Relaxed structures from a DFT study of a recoiling O atom in Si2N2O; sinoite structure, axes c < b < a, bonded to 2 Si, 200-atom cell at 0 K, 48° from pointing at a bonded neighbour, on a line that passes 0.6 Å from the N atom 2.6 Å ahead

They can include metastable forms, forms that only their symmetry keeps from distorting, and reference structures, such as a clean host or a free molecule. Many lattices were held, and may come from another functional. Learned potentials proposed many of the starting structures, and made any amorphous part.

A supercell after a recoil (80 N, 40 O and 80 Si atoms), relaxed in r2SCAN:
200
Lattice="8.8825 -5.4931 9.7056 -13.3237 2.7465 4.8528 0 -10.9861 -9.7056" pbc="T T T"
O -0.072 -9.78 -7.612
Si -1.64 -10.073 -7.295
N -1.969 -10.222 -5.61
N 1.755 -10.238 -5.615
N -2.563 -7.479 -5.624
O -4.487 -9.349 -5.189
O -0.088 -12.148 -5.1
O -0.039 -6.621 -5.143
Si 1.474 -11.768 -4.861
Si -6.049 -9.006 -4.893
Si -2.931 -8.991 -4.879
Si -1.606 -6.261 -4.871
Si -1.642 -11.743 -4.849
N -2.02 -11.592 -3.178
N 1.847 -11.6 -3.186
N -11.365 -8.855 -3.182
N -6.372 -8.855 -3.215
N -2.615 -8.839 -3.196
N 2.363 -8.849 -3.193
N -10.909 -6.123 -3.203
N -7.029 -6.137 -3.241
N -1.955 -6.118 -3.188
O 4.402 -12.461 -2.699
O -4.504 -6.944 -2.708
O -0.022 -4.233 -2.7
O -8.856 -9.739 -2.574
O -0.131 -9.749 -2.586
Si -11.835 -7.363 -2.451
Si -6.067 -7.327 -2.458
Si -7.509 -4.64 -2.537
Si 2.826 -12.817 -2.44
Si -7.27 -10.087 -2.417
Si -1.718 -10.077 -2.406
Si 1.453 -10.091 -2.42
Si -2.945 -7.316 -2.441
Si -1.583 -4.603 -2.442
N 2.418 -12.983 -0.77
N 6.311 -12.963 -0.776
N -6.744 -10.259 -0.78
N -2.222 -10.232 -0.76
N 1.871 -10.239 -0.763
N -6.428 -7.534 -0.784
N -2.635 -7.477 -0.752
N 2.462 -7.496 -0.766
N -7.471 -4.915 -0.831
N -10.84 -4.766 -0.77
N -1.914 -4.755 -0.759
N 1.883 -4.749 -0.753
N -2.345 -1.976 -0.81
O -5.988 -4.806 -0.734
O 4.39 -14.827 -0.305
O -0.121 -11.991 -0.309
O 4.381 -9.368 -0.286
O -0.051 -6.65 -0.259
O -9.073 -6.878 -0.177
O 0.014 -1.045 -0.197
O -4.248 -3.494 -0.079
Si 2.821 -14.496 -0.026
Si 5.955 -14.475 -0.025
Si -1.705 -11.717 -0.019
Si 1.467 -11.744 -0.024
Si -5.805 -8.989 -0.015
Si -3.191 -8.97 0.004
Si 2.816 -9.013 -0.019
Si -7.523 -6.441 -0.005
Si -10.588 -6.305 -0.004
Si -1.62 -6.286 -0.001
Si 1.518 -6.27 -0.007
Si -11.794 -3.522 -0.016
Si -2.67 -3.433 0.023
Si -1.553 -0.707 0
Si -5.816 -3.396 0.08
N -6.337 -8.864 1.649
N -7.055 -6.157 1.634
N 2.48 -14.356 1.652
N 6.301 -14.33 1.658
N -6.967 -11.587 1.659
N -2.011 -11.59 1.662
N 1.826 -11.615 1.653
N 6.912 -11.596 1.654
N 2.448 -8.872 1.655
N -2.663 -8.848 1.668
N -1.956 -6.105 1.679
N 1.914 -6.121 1.661
N -11.442 -3.363 1.66
N -6.408 -3.375 1.679
N 2.526 -3.361 1.676
N -2.359 -3.311 1.695
N -10.835 -0.624 1.667
N -6.985 -0.628 1.668
N -2.008 -0.587 1.657
O -0.093 -9.712 2.147
O -8.951 -4.289 2.132
O -4.482 -12.519 2.154
O 4.38 -12.445 2.151
O 4.391 -7.016 2.167
O -4.495 -6.911 2.172
O 0.036 -4.29 2.21
O -4.474 -1.565 2.158
Si -2.912 -12.849 2.414
Si 2.813 -12.828 2.388
Si 5.948 -12.813 2.406
Si -7.341 -10.067 2.391
Si -1.668 -10.066 2.398
Si 1.477 -10.088 2.398
Si 2.826 -7.369 2.416
Si -6.053 -7.331 2.403
Si -2.936 -7.313 2.427
Si -10.522 -4.61 2.409
Si -7.378 -4.625 2.371
Si -1.535 -4.604 2.449
Si 1.606 -4.609 2.431
Si -11.785 -1.85 2.418
Si -6.05 -1.859 2.438
Si -2.891 -1.846 2.426
Si -7.346 0.892 2.409
N -2.528 -12.986 4.078
N 2.449 -12.996 4.057
N -2.003 -10.224 4.083
N 1.869 -10.248 4.065
N 6.899 -10.245 4.085
N -6.429 -7.484 4.075
N -2.55 -7.479 4.097
N 2.464 -7.516 4.091
N 6.318 -7.51 4.087
N -7.01 -4.755 4.058
N 1.986 -4.762 4.102
N -1.956 -4.739 4.107
N -6.409 -2.004 4.104
N -2.59 -1.984 4.111
N 2.448 -1.992 4.101
N -10.831 0.742 4.09
N -6.994 0.74 4.084
O -4.505 -9.336 4.545
O -0.066 -12.086 4.56
O 4.382 -9.369 4.625
O -0.02 -6.573 4.589
O -4.488 -3.879 4.588
O 4.465 -3.717 4.564
O -8.916 -1.127 4.573
Si 1.508 -11.769 4.797
Si -1.628 -11.734 4.83
Si -6.068 -8.993 4.826
Si -2.944 -8.992 4.834
Si 2.805 -9.031 4.847
Si 5.957 -9.019 4.849
Si -7.377 -6.261 4.824
Si 1.559 -6.263 4.849
Si -6.062 -3.535 4.829
Si -2.92 -3.514 4.845
Si -10.479 -0.773 4.845
Si -7.353 -0.769 4.844
Si -1.595 -6.256 4.853
Si 2.878 -3.49 4.852
Si -11.735 1.991 4.854
N -2.639 -8.861 6.524
N 2.39 -8.89 6.518
N 6.355 -8.868 6.514
N -7.015 -6.12 6.502
N -1.964 -6.124 6.526
N 1.924 -6.128 6.525
N 6.88 -6.096 6.497
N -6.434 -3.385 6.503
N -2.538 -3.374 6.518
N 2.499 -3.366 6.525
N -6.983 -0.621 6.515
O -0.155 -9.756 6.81
O -4.498 -6.946 7.032
O -0.02 -4.275 7.006
O -4.494 -1.548 6.982
O 4.409 -7.089 7.079
Si -1.687 -10.103 7.239
Si 2.822 -7.396 7.281
Si 6.006 -7.358 7.274
Si -6.061 -7.336 7.263
Si -2.937 -7.335 7.273
Si -7.367 -4.614 7.265
Si -1.593 -4.606 7.269
Si 1.552 -4.61 7.266
Si -6.061 -1.876 7.252
Si -2.929 -1.869 7.266
Si -10.44 0.901 7.296
N -2.554 -7.499 8.944
N -1.966 -4.751 8.943
N 1.891 -4.759 8.946
N 6.919 -4.712 8.941
N -6.406 -2.023 8.929
N -2.588 -2.012 8.946
N 2.451 -7.521 8.957
O -0.042 -6.617 9.425
O -4.491 -3.898 9.447
Si -1.607 -6.267 9.693
Si 1.523 -6.273 9.698
Si -6.06 -3.531 9.687
Si -2.924 -3.53 9.695
Si -7.27 -0.738 9.682
N -2.545 -3.374 11.367
O -0.029 -4.242 11.859
Si -1.595 -4.6 12.117
Si -6.055 -1.849 12.115

A supercell after a recoil (80 N, 40 O and 80 Si atoms), relaxed in r2SCAN:
200
Lattice="8.8825 -5.4931 9.7056 -13.3237 2.7465 4.8528 0 -10.9861 -9.7056" pbc="T T T"
O -0.078 -9.73 -7.543
Si -1.636 -10.09 -7.279
N -1.983 -10.246 -5.596
N 1.814 -10.247 -5.604
N -2.555 -7.492 -5.599
O -0.069 -12.144 -5.123
O -4.495 -9.339 -5.102
O -0.053 -6.578 -5.132
Si -1.628 -11.772 -4.864
Si 1.495 -11.769 -4.863
Si -6.068 -8.982 -4.87
Si -2.925 -9.005 -4.865
Si -1.62 -6.242 -4.865
N -1.979 -11.628 -3.18
N 1.861 -11.605 -3.188
N -11.475 -8.871 -3.177
N -2.556 -8.868 -3.18
N 2.419 -8.856 -3.184
N -6.425 -8.836 -3.183
N -10.9 -6.129 -3.171
N -1.971 -6.107 -3.179
N -6.859 -6.024 -3.209
O 4.385 -12.478 -2.674
O -8.935 -9.719 -2.668
O -0.042 -4.246 -2.688
O -0.064 -9.738 -2.644
Si -7.372 -10.098 -2.5
Si -1.621 -10.12 -2.48
O -4.462 -7.062 -2.539
Si 2.802 -12.84 -2.437
Si 1.515 -10.095 -2.432
Si -11.841 -7.349 -2.429
Si -6.063 -7.307 -2.45
Si -2.884 -7.347 -2.444
Si -1.614 -4.571 -2.44
Si -7.182 -4.468 -2.397
O -5.54 -3.798 -1.881
N 2.463 -12.978 -0.764
N -6.999 -10.271 -0.79
N -2.004 -10.281 -0.774
N 1.883 -10.24 -0.766
N -2.467 -7.47 -0.752
N 2.444 -7.497 -0.778
N -6.508 -7.447 -0.764
N -1.98 -4.706 -0.761
N 1.895 -4.733 -0.775
N 6.352 -12.999 -0.739
N -10.864 -4.769 -0.744
N -2.63 -2.006 -0.745
N -7.26 -4.703 -0.629
O 4.391 -14.822 -0.285
O -0.053 -12.076 -0.268
O 4.405 -9.354 -0.292
O -0.077 -1.131 -0.279
O -9 -6.777 -0.188
O -0.04 -6.575 -0.232
Si -5.991 -3.561 -0.174
Si 2.817 -14.494 -0.005
Si 5.955 -14.513 0.013
Si -1.618 -11.818 0.021
Si 1.532 -11.755 -0.02
Si 2.838 -9.004 -0.037
Si -6.626 -8.888 0.026
Si -10.547 -6.287 0
Si -7.495 -6.184 0.041
Si -1.582 -6.155 0.023
Si 1.549 -6.24 -0.026
Si -11.796 -3.519 -0.013
Si -1.652 -0.788 -0.001
Si -2.357 -8.903 0.054
Si -2.93 -3.51 0.073
O -4.439 -3.982 0.25
N 1.893 -11.614 1.639
N 2.471 -8.855 1.626
N 1.944 -6.092 1.621
N -6.471 -3.345 1.619
N 2.482 -14.338 1.677
N 6.296 -14.349 1.688
N -7.014 -11.619 1.674
N -1.988 -11.623 1.682
N 6.925 -11.614 1.677
N -6.486 -8.868 1.673
N -2.48 -8.856 1.697
N -7.026 -6.128 1.697
N -1.992 -6.083 1.685
N -11.452 -3.363 1.664
N 2.489 -3.365 1.668
N -2.402 -3.306 1.701
N -10.849 -0.61 1.67
N -6.998 -0.595 1.683
N -1.996 -0.604 1.676
O 4.438 -7.022 2.043
O -0.041 -9.782 2.081
O -4.485 -7.106 2.145
O 0.003 -4.317 2.14
O -4.502 -12.48 2.183
O 4.4 -12.448 2.187
O -8.947 -4.284 2.18
O -4.482 -1.538 2.158
Si 2.87 -7.33 2.349
Si -2.939 -12.857 2.443
Si 2.831 -12.824 2.423
Si 5.96 -12.826 2.43
Si 1.545 -10.097 2.366
Si -6.07 -7.324 2.432
Si -10.511 -4.599 2.406
Si -7.354 -4.556 2.391
Si 1.571 -4.618 2.425
Si -6.067 -1.883 2.37
Si -11.795 -1.843 2.406
Si -2.92 -1.849 2.435
Si -7.354 0.907 2.421
Si -1.569 -10.15 2.471
Si -7.398 -10.14 2.471
Si -2.91 -7.313 2.454
Si -1.561 -4.574 2.457
N 1.882 -10.241 4.012
N 2.512 -7.425 3.985
N -2.558 -12.995 4.109
N 2.458 -12.966 4.094
N -1.955 -10.255 4.117
N 6.851 -10.236 4.09
N -6.402 -7.505 4.099
N -2.537 -7.491 4.11
N 6.291 -7.498 4.079
N 1.888 -4.751 4.098
N -6.991 -4.742 4.081
N -1.939 -4.743 4.12
N -6.395 -1.999 4.079
N -2.588 -2 4.119
N 2.463 -1.996 4.098
N -10.867 0.75 4.1
N -7.001 0.762 4.105
O -4.457 -9.354 4.596
O -0.016 -6.614 4.573
O -4.476 -3.895 4.576
O 4.385 -3.842 4.571
O -8.92 -1.105 4.572
O -0.029 -12.098 4.653
O 4.312 -9.328 4.691
Si 2.71 -8.932 4.774
Si -7.352 -6.25 4.829
Si -6.042 -3.514 4.821
Si -10.487 -0.763 4.842
Si -7.344 -0.776 4.814
Si -1.603 -11.778 4.887
Si 1.547 -11.699 4.859
Si -6.027 -9.011 4.862
Si -2.885 -9.01 4.877
Si 5.892 -9.004 4.854
Si -1.564 -6.263 4.867
Si 1.566 -6.291 4.885
Si -2.918 -3.528 4.852
Si 2.804 -3.522 4.851
Si -11.83 1.965 4.851
N 1.919 -8.605 6.197
N -2.503 -8.869 6.538
N 6.346 -8.851 6.505
N -6.967 -6.121 6.501
N -1.958 -6.116 6.532
N 1.96 -6.09 6.534
N 6.893 -6.126 6.529
N -6.382 -3.372 6.511
N -2.563 -3.381 6.532
N 2.462 -3.352 6.52
N -6.995 -0.627 6.507
O 4.378 -7.028 6.899
O -4.467 -7.025 7.043
O -0.031 -4.237 7.034
O -4.486 -1.477 7.045
O 0.004 -9.947 7.052
Si -7.337 -4.609 7.245
Si -1.55 -10.125 7.292
Si 2.839 -7.543 7.274
Si -2.888 -7.358 7.284
Si 5.909 -7.363 7.268
Si -6.045 -7.346 7.279
Si -1.59 -4.603 7.282
Si 1.551 -4.626 7.274
Si -6.053 -1.865 7.264
Si -2.927 -1.877 7.275
Si -10.513 0.896 7.274
N -6.42 -2.01 8.945
N -2.537 -7.498 8.958
N 2.493 -7.426 8.983
N 6.89 -4.756 8.958
N -1.985 -4.749 8.952
N 1.86 -4.708 8.966
N -2.575 -2.015 8.957
O -0.038 -6.583 9.441
O -4.51 -3.877 9.435
Si -1.595 -6.261 9.702
Si 1.54 -6.244 9.702
Si -6.081 -3.541 9.704
Si -2.942 -3.542 9.706
Si -7.379 -0.823 9.712
N -2.576 -3.372 11.38
O -0.045 -4.211 11.894
Si -1.608 -4.594 12.132
Si -6.069 -1.878 12.139
